Simulation summary

Within PBEsol on HSE06 geometries, a Hf-on-Zr substitution adjacent to a C-on-O substitution in monoclinic ZrO2 in P21/c, No. 14 (charge +3, spin 1/2, on the O site with 3 Zr at a mean 2.09 Å, about C1 symmetry, nucleus: Zr with 7 O at 2.09 to 2.23 Å, 2.92 Å from the atom with the most spin) (remark: the isotropic part is numerically unsure by about 3 MHz; the isotropic part lacks core polarization) is found to have an isotropic ⁹¹Zr hyperfine coupling a of -8.37 MHz. Ta on Hf's site in HfZrO4 in Pc (polar orthorhombic phase, Hf and Zr in alternate (001) planes, charge 0, spin 1/2, about C1 symmetry, nucleus: Zr with 7 O at 2.04 to 2.26 Å, 3.46 Å from the atom with the most spin) was studied in PBEsol on HSE06 geometries (remark: hardly checked against measurements for such a metal; the isotropic part is numerically unsure by about 3 MHz; the isotropic part lacks core polarization), where its isotropic ⁹¹Zr hyperfine coupling a equals -6.51 MHz. A F interstitial defect adjacent to a Zr-on-Si substitution in alpha-quartz SiO2 (charge 0, spin 1/2, about C1 symmetry, nucleus: Zr with 4 O at 1.91 to 2.16 Å and 1 F at 2.07 Å, part of the defect, 2.16 Å from the atom with the most spin) was studied in HSE06 (remark: the isotropic part is numerically unsure by about 3 MHz; the isotropic part lacks core polarization), where its isotropic ⁹¹Zr hyperfine coupling a equals 15.2 MHz. Within HSE06, a N interstitial defect adjacent to a Zr-on-Hf substitution in monoclinic HfO2 (charge 0, spin 1/2, about C1 symmetry, nucleus: Zr with 7 O at 2.05 to 2.32 Å and 1 N at 2.73 Å, part of the defect, 2.73 Å from the atom with the most spin) (remark: this charge is never the stable one; the isotropic part is numerically unsure by about 3 MHz; the isotropic part lacks core polarization) is found to have an isotropic ⁹¹Zr hyperfine coupling a of 6.63 MHz. Within PBEsol on HSE06 geometries, an O vacancy defect adjacent to a N-on-O substitution in ZrSiO4 in I41/amd, No. 141 (charge 0, spin 1/2, about Cs symmetry, nucleus: Zr with 7 O at 2.06 to 2.24 Å, 3.76 Å from the atom with the most spin) (remark: this charge is never the stable one; the isotropic part is numerically unsure by about 3 MHz; the isotropic part lacks core polarization) is found to have an isotropic ⁹¹Zr hyperfine coupling a of -25.6 MHz. Within PBEsol on HSE06 geometries, Hf on Al's site next to Zr on Al's site in alpha-Al2O3 in R-3c (charge +1, spin 1/2, about C3 symmetry, nucleus: Zr with 6 O at 2.02 to 2.18 Å, part of the defect and with the most spin) (remark: hardly checked against measurements for such a metal; much of the isotropic part may be the PAW potential's error; the isotropic part is numerically unsure by about 3 MHz; the orbital term is left out, and may be large; the isotropic part lacks core polarization) is found to have an isotropic ⁹¹Zr hyperfine coupling a of 12.5 MHz. Within DD-PBE0 on HSE06 geometries, Zr on La's site in hexagonal La2O3 in P-3m1 (charge 0, spin 1/2, about Cs symmetry, nucleus: Zr with 5 O at 2.06 to 2.17 Å, part of the defect and with the most spin) (remark: hardly checked against measurements for such a metal; this charge is never the stable one; much of the isotropic part may be the PAW potential's error; the isotropic part is numerically unsure by about 3 MHz; the orbital term is left out, and may be large; the isotropic part lacks core polarization) is found to have an isotropic ⁹¹Zr hyperfine coupling a of -38.5 MHz. Within HSE06, a H interstitial defect adjacent to a Zr-on-Y substitution in C-type Y2O3 (charge -1, spin 1/2, on the Y site with 6 O at a mean 2.28 Å, about C1 symmetry, nucleus: Zr with 6 O at 2.15 to 2.26 Å, part of the defect and with the most spin) (remark: hardly checked against measurements for such a metal; much of the isotropic part may be the PAW potential's error; the isotropic part is numerically unsure by about 3 MHz; the orbital term is left out, and may be large; the isotropic part lacks core polarization) is found to have an isotropic ⁹¹Zr hyperfine coupling a of -60.4 MHz.